Simulation summary

[transition-state theory on rev-vdW-DF2//r²SCAN+rVV10] bare TiN(100), butyl(dimethylamino)dimethylsilane adsorbed, 1.16 nm² cell (remark: not checked against measurements; crowded by its periodic images): Arrhenius desorption activation energy of the intact molecule at 250 °C = 1.16 eV, decadic logarithm of the molecular desorption rate constant in s⁻¹ at 150 °C = 6.7, decadic logarithm of the molecular desorption rate constant in s⁻¹ at 250 °C = 9.3, decadic logarithm of the molecular desorption rate constant in s⁻¹ at 350 °C = 11.1, decadic logarithm of the molecular desorption rate constant in s⁻¹ at 450 °C = 12.4
[rev-vdW-DF2] MoBr adsorbed on Mo(321) (remark: some starts fell apart, so it may be short-lived): shortest bond from adsorbate Mo to surface Mo = 2.39 angstrom, shortest Br-Mo distance (adsorbate Br, surface Mo) = 2.69 angstrom, r(Mo–Br) within the adsorbate = 2.73 angstrom
[DFT-r2SCAN] amorphous indium gallium zinc oxide with an atomic ratio of In:Ga:Zn = 1:3:2, Zn atom (bonded to 5 O; 3.94 Å from the defect) at an O vacancy holding two H (charge +2; as one H on metal and a hydroxyl; the missing O was bonded to 2 In, 1 Ga and 1 Zn; nearest metals Ga at 1.7 Å, In at 2.2 Å, Zn at 2.6 Å, In at 2.7 Å and Ga at 3.7 Å) (remark: not checked against measurements; a learned potential made the glass; without the cell's charged background, about 0.2 eV higher per unit of positive charge; with the core hole its sign may differ): Zn 1s BE shift (initial state only) vs. mean Zn BE of the defect-free film = -0.72 eV, Zn 1s binding energy shift in the initial-state approximation, relative to the same atom without the defect = -0.04 eV
[DD-PBE0 on r²SCAN+rVV10 geometries] rutile TiO₂ supercell (8 formula units) containing 1 oxygen vacancy and 2 Ga substituting for Ti, (110) film strained to lattice-match RuO₂, minimum-energy configuration among those sampled, P1 space group (remark: not checked against measurements; for one orientation of the dopants): calculated bandgap energy = 3.45 eV
[PBE0-D3(BJ)] the gas-phase reaction Y(NCO)3 → Y(NCO)2 + NCO (remark: not checked against measurements): bond strength as the dissociation enthalpy at T = 298 K = 503.5 kJ/mol, reaction entropy at 298 K and 1 bar = 166 J/(mol K)
[scalar-relativistic r²SCAN] pair of neutral Cs atoms in vacuum, lowest state found, φ defined by V(r) = (Z_1Z_2e²/4πε_0r)φ(r) (remark: not checked against measurements): ratio of the interatomic potential to the unscreened nuclear Coulomb repulsion at 0.35 Å = 0.0855, ratio of the interatomic potential to the unscreened nuclear Coulomb repulsion at 0.4 Å = 0.0677, ratio of the interatomic potential to the unscreened nuclear Coulomb repulsion at 0.45 Å = 0.0545, ratio of the interatomic potential to the unscreened nuclear Coulomb repulsion at 0.5 Å = 0.0441, ratio of the interatomic potential to the unscreened nuclear Coulomb repulsion at 0.6 Å = 0.0291, ratio of the interatomic potential to the unscreened nuclear Coulomb repulsion at 0.7 Å = 0.0208
[ωB97M-V/SMD//B3LYP-D4] the aqueous cleavage of the Si-Si bond of Si(SiH3)(OH)2-SiH3 (a cluster model of silicon) by HCl, 3 further explicit waters, etchant at 1 mol/L, its parts already together, direct path with no adduct (remark: this method missed its lab check): ΔG‡ component at 25 °C from the electronic energy in vacuum = 42.2 kJ/mol, ΔΔG‡_solv (continuum model, 25 °C) = 17.3 kJ/mol, contribution of the zero-point energy change to the free energy of activation at 25 °C = -0.1 kJ/mol, thermal enthalpy contribution to the Gibbs free energy of activation at 25 °C = 1.7 kJ/mol, −TΔS contribution to ΔG‡ at 25 °C = 45.4 kJ/mol
[transition-state theory on r²SCAN+rVV10] otherwise H-covered GaN(0001), strained by −3.0% in its plane, reaction NH2* + H* → NH3(g) (recombinative desorption) at two neighbouring top atoms (Ga-NH2 and Ga-H), H on three top atoms in four, 0.99 nm² cell (remark: this method missed its lab check on barriers; the products lie above the transition state; the surface rearranged as it relaxed): log10 of the rate constant in s⁻¹ at 700 °C = 5.0, log10 of the rate constant in s⁻¹ at 900 °C = 6.5, log10 of the rate constant in s⁻¹ at 1100 °C = 7.6
[harmonic transition-state theory on r²SCAN+rVV10//rev-vdW-DF2] the reaction CH3CH(CH3)C(CH3)CH3* → CH3C(CH3)C(CH3)CH3* + H* on Ru(10-11) (remark: the same calculation in rev-vdW-DF2 missed its lab check on barriers): lg(k_rev/s⁻¹) at 300 °C, site-normalised, unit coverages = 5.8
[HSE06 on r²SCAN geometries] amorphous indium gallium zinc oxide with an atomic ratio of In:Ga:Zn = 2:2:1, In atom (bonded to 6 O and 1 H; to 6 O without the defect; 2.08 Å from the defect) at interstitial H (charge -1; as H on metal; nearest metals Zn at 1.9 Å, In at 1.9 Å, In at 2.1 Å, In at 3.2 Å and In at 3.3 Å) (remark: such values missed their lab check, which had only other elements; a learned potential made the glass; usually not the lowest form at this charge; the sign means little, as η is near 1): nuclear quadrupole interaction constant C_Q(¹¹⁵In) = -133 MHz
[rev-vdW-DF2] reaction Cu(hfac)2(g) + 3 Al(CH3)3(g) → CuAl(s) + 2 Al(hfac)(CH3)2(g) + 5 CH3(g), hfac: hexafluoroacetylacetonate (remark: this method missed its lab check, putting depositions too far uphill): electronic energy of reaction = 3.60 eV, free energy change of the reaction at 200 °C, 1 bar of each gas = 1.44 eV, free energy change of the reaction at 300 °C, 1 bar of each gas = 1.06 eV, free energy change of the reaction at 400 °C, 1 bar of each gas = 0.69 eV
[rev-vdW-DF2] Ta(CH₃)₃Cl₂* + AlH(CH₃)₂* → Ta(CH₃)₃Cl* + AlH(CH₃)₂Cl* on Al₃Ta(110) (Al termination) (remark: DFT didn't follow the whole path): Ta-Cl bond length in the transition state (breaking bond) = 2.31 angstrom, transition-state Cl–Al distance for the bond being formed = 3.99 angstrom, magnitude of the imaginary vibrational wavenumber at the saddle point, slab kept rigid = 64 cm^-1, net Bader charge of the adsorbate at the transition state = -0.93 e, zero-point energy correction to the forward activation energy = -0.02 eV
[DFT (LDA)] an antiparallel bilayer of InSe in AbbA CbbC stacking, sites lettered from the bottom, anions in capitals (remark: not checked against measurements): energy relative to AbbA BaaB stacking = -7.76 meV per unit cell, interlayer distance between facing atomic planes = 2.791 angstrom, interlayer shear mode of rigid layers = 16.1 cm^-1, rigid-layer breathing mode frequency = 23.4 cm^-1
[HSE06 on r²SCAN geometries] amorphous indium gallium zinc oxide with an atomic ratio of In:Ga:Zn = 4:1:1, In atom (bonded to 6 O; 3.54 Å from the defect) at interstitial H (charge -1; as H on metal; nearest metals In at 1.9 Å, Zn at 2.0 Å, In at 2.0 Å, Ga at 3.2 Å and In at 3.5 Å) (remark: such values missed their lab check, which had only other elements; a learned potential made the glass; usually not the lowest form at this charge): nuclear quadrupole interaction constant C_Q(¹¹⁵In) = 247 MHz
[DFT-HSE06] orthorhombic HfO₂ (hafnium oxide) (Pca2₁, No. 29), substitutional Ru impurity at the Hf site (remark: a charge may not be stable; the carriers may be the host's own): highest stable charge state = 3 e
[ωB97X-D3(BJ)] gas-phase insertion pathway from MoO₂Cl₂ + SiH₂ to MoO₂(SiH₂Cl)Cl (remark: a species has a lower, rearranged form): Hirshfeld charge on Mo in the product = 0.78 e, Hirshfeld charge on Si in the product = 0.21 e
[r²SCAN ΔSCF] tetragonal HfSiO₄ (hafnium silicate) (I4₁/amd, No. 141), silicon–oxygen divacancy, charge -2, atom: O with 2 Hf at 1.96 Å, 1.8 Å from the defect (remark: such values missed their lab check): O 1s BE shift vs. pristine crystal = -2.67 eV, O 1s initial-state CLS vs. defect-free bulk = -2.00 eV, final-state relaxation contribution to the O 1s BE shift from the perfect-lattice value = -0.67 eV
[DFT-r2SCAN] amorphous indium gallium zinc oxide with an atomic ratio of In:Ga:Zn = 5:1:6, O atom (bonded to 2 In and 2 Zn; 3.62 Å from the defect) at interstitial H (charge +1; as a hydroxyl; nearest metals Zn at 2.6 Å, Ga at 2.7 Å, Zn at 2.8 Å, Zn at 2.8 Å and In at 2.9 Å) (remark: not checked against measurements; a learned potential made the glass; without the cell's charged background, about 0.2 eV higher per unit of positive charge; with the core hole its sign may differ): O 1s BE shift (initial state only) vs. mean O BE of the defect-free film = 0.81 eV, O 1s binding energy shift in the initial-state approximation, relative to the same atom without the defect = 0.12 eV
[PBE0-D3(BJ) on r²SCAN+rVV10 geometries] Si₄O₅N₂ (amorphous), one Kr atom, lowest-energy solute site in one amorphous cell, centred 2.68 Å from the nearest atom of the solute-free host, minimum solute–host separation r(Kr–O) = 2.88 Å (remark: not checked against measurements; a learned potential made the glass): solution energy E_sol (gas-phase reference, negative = bound) = 0.15 eV
[RPBE//r²SCAN+rVV10] Si(111) with a full layer of F, one on each top Si atom, etch step (*Si)2SiF2 + F2(g) → (*Si)SiF3 + *SiF (F2 breaking the Si-Si back bond; once the site has reacted with 1 F2), simulation cell with a 1.15 nm² cross-section parallel to the surface (remark: not checked against measurements; a ligand bridges two atoms, which the equation doesn't show; an adsorbed atom starts beneath the surface; other bonds change too): ΔE from the separated reactants to the product = -5.40 eV
[RPBE//rev-vdW-DF2] tetragonal pentatantalum trisilicide (remark: not checked against measurements): harmonic-level free energy change on formation from the elements at 200 °C = -0.579 eV/atom, harmonic-level free energy change on formation from the elements at 300 °C = -0.574 eV/atom, harmonic-level free energy change on formation from the elements at 400 °C = -0.568 eV/atom
[PBE0-D3(BJ)/SMD//B3LYP-D4] In–N bond rupture by aqueous OH⁻ attack on the [In(OH)₃–NH₂]⁻ cluster used to model InN in alkali, with 3 extra water molecules treated explicitly, 1 mol L⁻¹ etchant, via hydrolysis (remark: this method missed its lab check; continuum solvation is poor at so high a charge; includes the metal's uptake of water; the metal may hold too few waters): Gibbs free energy of association of the separated reactants into the reactant complex at 25 °C = -19.0 kJ/mol, relative Gibbs free energy of the In–N cleavage TS at 25 °C (separated reactants = 0) = 0.8 kJ/mol, ΔG_PC relative to isolated reactants (T = 25 °C) = -16.5 kJ/mol
[RPBE//rev-vdW-DF2] SiHCl₂* dissociation to SiHCl* + Cl* on Si-terminated RhSi(011), a MnP-type structure indexed with b < a < c: forward activation barrier from the adsorbed reactant = 0.06 eV
[DD-PBE0 + transition-state theory with r²SCAN prefactors] H_i in a-InGaZnO₄ (quench rate 3 K/ps), 168-atom model no. 5 (remark: a learned potential made the glass; the activation energy is too high, to judge by measurements): log D (base 10, D in cm²/s) for the +1 charge state at 100 °C = -15.6, log D (base 10, D in cm²/s) for the +1 charge state at 200 °C = -12.6, log D (base 10, D in cm²/s) for the +1 charge state at 300 °C = -10.7, log D (base 10, D in cm²/s) for the +1 charge state at 400 °C = -9.4
[HSE06 (relaxed in HSE06)] a-In-Ga-O (In:Ga = 3:1) containing an O_i defect, at a site where it rests at charge 0 as a peroxide ion, with O bonded to In at 2.16 Å, In at 2.25 Å, In at 2.45 Å, and O bonded to Ga at 2.01 Å, In at 2.10 Å (remark: a learned potential made the glass; not checked against measurements, and a related check on crystals missed; one site in one model; a lower form of another sort isn't counted): (0/1−) defect level below the bottom of the conduction band = -0.19 eV, (1−/2−) defect level below the bottom of the conduction band = 1.29 eV, (0/1−) defect level above the top of the valence band = 2.55 eV, (1−/2−) defect level above the top of the valence band = 1.07 eV
[rev-vdW-DF2 on r²SCAN+rVV10 geometries] organosilicate glass (SiCOH) with 25% of its bridges as Si-CH₂-Si (Si₃₂C₁₆O₄₈H₃₂ model), one H2O molecule, lowest-energy solute site in one amorphous cell, centred 2.19 Å from the nearest atom of the solute-free host, minimum solute–host separation r(H–O) = 1.96 Å (remark: not checked against measurements; the glass is a bond-switching model): solution energy E_sol (gas-phase reference, negative = bound) = -0.43 eV
[r²SCAN-D4//ωB97X-D3(BJ)] the gas-phase ion-pair formation e⁻ + W(tBu)Cl5 → W(tBu)Cl4⁺ + Cl⁻ + e⁻ (remark: not checked against measurements; a ground state's spin is unsure): thermodynamic energy threshold E_thr at 0 K = 6.20 eV
[CCSD(T)//ωB97X-D3(BJ)] the gas-phase dissociative ionization e⁻ + NbH3 → NbH2 + H⁺ + 2 e⁻ (remark: not checked against measurements; a structure keeps a stray imaginary mode): thermodynamic energy threshold E_thr at 0 K = 16.33 eV
[DFT-r2SCAN] additional N atom in a-WN, in one cell, at the most stable site, with nearby atoms W 2.00, W 2.09, W 2.17, W 2.23, W 2.33 Å away (remark: a learned potential made the glass): frequency of the lowest of three localized N vibrations with the host held fixed = 486 cm^-1, median of the three nitrogen vibration frequencies in the frozen-host approximation = 533 cm^-1, highest of the three normal-mode frequencies of nitrogen in a rigid host = 689 cm^-1
[DFT-r2SCAN] Nb5Si3 (I4/mcm), r2SCAN structure: average carrier speed at the Fermi level = 4.99 ×10⁵ m/s
[HSE06+rVV10 on r²SCAN+rVV10 geometries] one Ag atom on free-standing single-layer 1H-MoS₂ with 2 S vacancies at nearest separation across the two faces, at +2% (tensile) biaxial strain (remark: not checked against measurements): energy barrier for passing through the monolayer from the landing site = 2.51 eV
[DFT-HSE06] near-interfacial C_i defect in the SiO₂-on-4H-SiC(112̄0) structure, in amorphous SiO₂, 0.9 Å from interface 1, coordinated by 1 C and 2 Si in charge state +2 and by 1 C and 2 Si in charge state -2 (remark: one site in one model; includes a wider rearrangement of the stack; the defect moves or rebonds away from this site; not converged with the cell's size; this method missed its lab check): vertical charge transition level (charge -1 to -2) above the valence-band maximum of 4H-SiC = 3.35 eV, ionic relaxation energy in charge state -2 after a vertical transition from charge state -1 = 0.46 eV, vertical charge transition level (charge -2 to -1) above the valence-band maximum of 4H-SiC = 2.35 eV, ionic relaxation energy in charge state -1 after a vertical transition from charge state -2 = 0.54 eV, configuration-coordinate difference ΔQ between the -1 and -2 charge states = 1.2 amu^½ Å